Simulation summary

## amorphous SiO2 with 4.1 OH per nm², band of the O-H stretch of OH bonded to Si (one mode per cell) at the reacting site before the step O-H* + O-Hf(OH)3* → (O)2Hf(OH)2* + H2O (earlier: HfCl4 binds at O-H and loses Cl as HCl, then H2O replaces the grafted group's Cl with OH, releasing HCl (three times)), 1.5 nm² cell
PBEsol results
remark: one small patch, and a learned potential made the glass
avg. bond length (stretching bonds): 0.971 Å